Simulation summary

formula  case  theory  remark  result
amorphous InGaZnO4 of low density (4.75 g/cm³)  O atom (bonded to 1 Ga and 2 Zn; 3.13 Å from the defect) at an O vacancy holding two H (charge 0; as two H on metals; the missing O was bonded to 1 In, 1 Ga and 1 Zn; nearest metals Ga at 2.0 Å, Zn at 2.2 Å, In at 2.2 Å, Ga at 3.0 Å and Zn at 3.7 Å)  HSE06 on r²SCAN geometries  such values missed their lab check; a learned potential made the glass  ¹⁷O C_Q 5.66 MHz
surface reaction SiH3SiH2_ads → SiH3_ads + SiH2_ads on tetragonal WSi2(112), Si termination  -  harmonic transition-state theory on RPBE//rev-vdW-DF2  no saddle, as the path falls straight to the products  log10 kf(200 °C) in s⁻¹ 6.6; log10 kf(300 °C) in s⁻¹ 7.5; log10 kf(400 °C) in s⁻¹ 8.2; 300 °C reverse rate constant per site at unit coverages, log10(k/s⁻¹) 3.9
V_O complex with 2 N replacing 2 neighboring O, near the a-Al2O3/a-InGa3Zn2O8 interface  0.3 Å into the amorphous InGa3Zn2O8 from interface 1  HISS  one site in one model; the defect moves or rebonds away from this site; includes a wider rearrangement of the stack; the same calculation in HSE06 missed its lab check  +4/+3 trap level above the valence band edge of amorphous InGa3Zn2O8 2.33 eV
H2 adsorbed on Ru(0001) precovered with 2.5 chd per nm²  1.59 nm² cell, chd: 1,3-cyclohexadiene  r²SCAN+rVV10//rev-vdW-DF2  a rough estimate, and no saddle  barrier to passage of the molecule through the surface layer, measured from the gas phase 0.09 eV
gas-phase reaction CuCp + H2O → Cu(OH) + CpH  -  ωB97M(2)//PBE0-D3(BJ)  not checked against measurements  298 K reaction enthalpy 81.0 kJ mol⁻¹
clean IrO2(110) with adsorbed H2O  coverage 0.83 per nm², intact  r²SCAN+rVV10  this method missed its lab check; the thin slab distorts  electronic adsorption energy ΔE_ads, exothermic negative -1.93 eV
ferroelectric Pca2_1 ZrO2(111) film sandwiched between Ru(0001) electrodes under short-circuit conditions  6 cation planes thick, hcp Ru strained to fit the film, abrupt single-domain model, polarization counted from cubic fluorite  RPBE on r²SCAN+rVV10 geometries  the same calculation in r2SCAN+rVV10 missed its lab check; includes any change in the interface's bonding  change in electron Schottky barrier height on polarization reversal (P away from minus toward the electrode) -0.20 eV
molybdenum (110) surface, bare before adsorption, with 10.7 × 10¹⁴ F atoms/cm² adsorbed  reaction 1/2 F2(g) → F(surface), 0.84 nm² cell  RPBE//r²SCAN+rVV10  r2SCAN+rVV10 missed its lab check  average reaction energy from zero to this coverage -3.64 eV; average reaction energy from 7.2 per nm² to this coverage -3.53 eV
a-SiO2 (4.1 OH/nm²)  reaction Mo(CO)6 → Mo(CO)5* + CO at a full inhibitor layer of (dimethylamino)trimethylsilane (bound by SiMe3(NMe2) + H* → SiC3H9* + C2H7N; 2.8 per nm²), less one molecule per cell,, 1.45 nm² cell  r²SCAN+rVV10  one patch of a glass that a learned potential made; the slab has a lower form  transition-state Bader charge of the reacting O atom -1.68 e; transition-state Bader charge of the reacting Mo atom 1.42 e; transition-state Bader charge of the reacting C atom 1.17 e
H2O impurity (one molecule, intact or as two OH) in amorphous 3:2:1 In-Ga-Zn oxide  at a site beside a void where it rests at charge 0 as two hydroxyls, with O bonded to In at 2.19 Å, In at 2.27 Å, In at 2.38 Å, and O bonded to Ga at 1.96 Å, Ga at 2.02 Å  HSE06 (relaxed in HSE06)  a learned potential made the glass; not checked against measurements, and a related check on crystals missed; one site in one model  energy of two hydroxyls relative to the intact molecule -0.12 eV
Sc-doped zinc-blende AlN (16.7% of cations replaced)  stress-free, one quasi-random Al40Sc8N48 cell  r²SCAN+rVV10  not checked against measurements  energy above the wurtzite phase 64.2 meV per formula unit
amorphous phase of In-Ga-Zn-O with 2:1:2 cation stoichiometry  In atom (neighbours O at 2.06, 2.17, 2.22 and 2.34 Å; H at 1.93 and 1.94 Å; nearest metal In at 2.88 Å; 1.93 Å from the defect) at an O vacancy holding two H (charge 0; as two H on metals; the missing O was bonded to 2 In and 2 Zn; nearest metals In at 2.2 Å, In at 2.2 Å, Zn at 2.6 Å, Zn at 3.1 Å and In at 3.7 Å)  HSE06 ΔSCF on r²SCAN geometries  not checked against measurements; a learned potential made the glass  In 3d XPS binding energy shift vs. the mean over In atoms in the defect-free film -0.41 eV